Within r2SCAN+rVV10//rev-vdW-DF2, the cleavage of one Al–I bond in adsorbed Al(CH₃CH(CH₂)CH₃)I2 to give adsorbed Al(CH₃CH(CH₂)CH₃)I and I on Al-terminated Al₃Ti(110) (remark: the same calculation in rev-vdW-DF2 missed its lab check; an adsorbate has partly split) is found to have a reaction barrier measured from the adsorbed reactant of 0.06 eV.
gaseous Sb(SiMe3)2 (name: bis(trimethylsilyl)antimony) was studied in ωB97M-V//ωB97X-D3(BJ), where its energy change of the anion on relaxation from the neutral geometry equals -0.16 eV.
sulfur at the Σ17 (530)[001] symmetric tilt boundary of bcc Mo (substitutional at the most compressed Mo site, one solute per 0.87 nm²) was studied in DFT (r2SCAN) (remark: this method missed its lab check), where its impurity segregation energy with respect to the substitutional position in bulk Mo (negative = attractive) equals -1.72 eV.
A phosphorus-on-oxygen substitution in monoclinic hafnia (charge +2, spin 1/2, on the O site with 3 Hf at a mean 2.08 Å, about C1 symmetry, nucleus: O with 3 Hf at 2.07 to 2.17 Å and 1 P at 2.36 Å, 2.36 Å from the atom with the most spin) was studied in DD-PBE0 on HSE06 geometries (remark: this charge is never the stable one), where its isotropic ¹⁷O HFCC equals -20.0 MHz, its axial component of the ¹⁷O hyperfine tensor, (A∥ − A_iso)/2 equals -8.87 MHz, its ¹⁷O C_Q equals 1.69 MHz and its net spin within the atom's Voronoi cell equals 0.055 electrons.